Computed values

r2SCAN meta-GGA predicts that BCeN2 (R-3c) has a net moment of 0.25 μB per atom.

PBE0 gives Ba23NiO30Sr6 (P1) (remark: the magnetic order is undecided) a net moment of 0.03 μB per atom.

r2SCAN meta-GGA gives Ag2Nb2O7 (R3m) a net moment of 0.00 μB per atom.

PBE0 predicts that GeNO27Si8Y7 (P1) has a net moment of 0.00 μB per atom.

r2SCAN meta-GGA gives Co2FeNi2 (P-4m2) a net moment of 1.60 μB per atom.

r2SCAN+rVV10 gives Cs2CuSe4Ta (Fddd) a net moment of 0.00 μB per atom.

GGA-PBEsol gives Ge2Rh2Yb (P4/nmm) a net moment of 0.00 μB per atom.

r2SCAN meta-GGA gives As2Ca4Cs2Si (I4/mmm) a net moment of 0.00 μB per atom.

r2SCAN meta-GGA gives Cs4Ge13K3 (P3m1) a net moment of 0.00 μB per atom.

r2SCAN+rVV10 gives Ag3Cs2Cu3Ge8S24Si6 (P2) a net moment of 0.00 μB per atom.

r2SCAN meta-GGA gives N12Rb3Ti8 (P2/m) a net moment of 0.00 μB per atom.

GGA-PBEsol predicts that Hf2N3Rb (P-3m1) has a net moment of 0.00 μB per atom.

r2SCAN+U predicts that alpha-PbO2-type F2Mn has a net moment of 0.00 μB per atom.

r2SCAN meta-GGA predicts that Co2FeMn (Fm-3m) has a net moment of 2.28 μB per atom.

r2SCAN meta-GGA predicts that LiSbF6 (R-3) has a net moment of 0.00 μB per atom.

r2SCAN+rVV10 predicts that HgSe3Zn2 (Cc) has a net moment of 0.00 μB per atom.

r2SCAN meta-GGA gives Ti4Au4N3 (P4/mmm) (remark: the magnetic order is undecided) a net moment of 0.00 μB per atom.

r2SCAN meta-GGA gives Al2MgNa2O12P2Si (I41/acd) a net moment of 0.00 μB per atom.

r2SCAN meta-GGA predicts that AlGeLaO6Sr (F-43m) has a net moment of 0.00 μB per atom.

HSE06 hybrid DFT predicts that As4BeSi2Zn (I-4) has a net moment of 0.00 μB per atom.

r2SCAN+U gives BKNiO3 (P213) a net moment of 0.00 μB per atom.

r2SCAN meta-GGA gives Ni7GaO12 (R3) (remark: the magnetic order is undecided) a net moment of 0.05 μB per atom.

r2SCAN meta-GGA gives Bi23RuO37 (P1) a net moment of 0.00 μB per atom.

r2SCAN+rVV10 gives K4Mg3Rb2Se6Si3Te6 (C2) a net moment of 0.00 μB per atom.